At the rSCAN level, tetragonal Ga₂InAu (space group P4/mmm) (keeping the AuInSn₂ lattice) shows a N(E) within ~0.2 eV of E_F of 0.451 states/eV per atom. According to hybrid DFT (HSE06), orthorhombic SnTaZr₂ (space group Cmcm) has a N(E) within ~0.2 eV of E_F of 0.654 states/eV per atom. At the PBEsol+SOC level, tetragonal Al₃Os₄Si (space group P4/mmm) shows a N(E) within ~0.2 eV of E_F of 0.538 states/eV per atom. At the hybrid DFT (HSE06) level, rhombohedral Ti₂Y (space group R-3m) (keeping the YSc₂ lattice) shows a N(E) within ~0.2 eV of E_F of 0.946 states/eV per atom and an average band velocity magnitude at E_F of 2.458 10⁵ m/s. According to TM, tetragonal AlInTaHf (space group P4mm) has a N(E) within ~0.2 eV of E_F of 0.494 states/eV per atom. According to DFT (PBEsol), trigonal W₄Ti₅ (space group P-3m1) (keeping the V₅W₄ lattice) has a N(E) within ~0.2 eV of E_F of 1.317 states/eV per atom. According to hybrid DFT (HSE06), tetragonal RuAlAs (space group P4/nmm) has a N(E) within ~0.2 eV of E_F of 0.137 states/eV per atom, a G_H of 81.99 GPa, a Young's modulus (Voigt–Reuss–Hill average) of 208.8 GPa, a stiffness matrix element C11 of 253.0 GPa, a stiffness matrix element C12 of 120.2 GPa and a stiffness matrix element C13 of 75.56 GPa. According to r2SCAN+SOC, tetragonal GaW₂Ti (space group P4/mmm) has a N(E) within ~0.2 eV of E_F of 0.458 states/eV per atom and an average band velocity magnitude at E_F of 4.902 10⁵ m/s. At the HSEsol level, W2TaMo3 (space group P4mm) shows a N(E) within ~0.2 eV of E_F of 0.366 states/eV per atom. At the DFT (LDA) level, orthorhombic CrB₄ (chromium tetraboride) (space group Immm) (under uniaxial strain of -1.6% in the [100] direction) shows a N(E) within ~0.2 eV of E_F of 0.083 states/eV per atom, an energy difference ΔE with respect to the unstrained lattice of 2.829 meV/atom and a σ (uniaxial, tension positive) of -7.885 GPa. According to MS0, Ga4N3As (space group Pmm2) has a N(E) within ~0.2 eV of E_F of 0.083 states/eV per atom. According to optB88-vdW, orthorhombic Y₂Si₃Al₃ (space group Pmmm) (keeping the Y₂Ga₃Al₃ lattice) has a N(E) within ~0.2 eV of E_F of 0.458 states/eV per atom. At the DFT (r2SCAN) level, full-Heusler Rh₂MnSi shows a N(E) within ~0.2 eV of E_F of 0.276 states/eV per atom, an average band velocity magnitude at E_F of 5.813 10⁵ m/s, a degree of spin polarisation around E_F of 73.18 % and a max. atomic spin moment m_s of 3.902 Bohr magnetons. At the hybrid DFT (HSE06) level, cubic Zr₃HfN (space group Pm-3m) shows a N(E) within ~0.2 eV of E_F of 0.729 states/eV per atom. According to DFT (r2SCAN), rhombohedral CdNi₂Ca (space group R-3m) (keeping the BaNi₂Cd lattice) has a N(E) within ~0.2 eV of E_F of 0.684 states/eV per atom and an average band velocity magnitude at E_F of 4.256 10⁵ m/s. At the hybrid DFT (HSE06) level, tetragonal Cu₂RuZr (space group P4/mmm) shows a N(E) within ~0.2 eV of E_F of 0.146 states/eV per atom.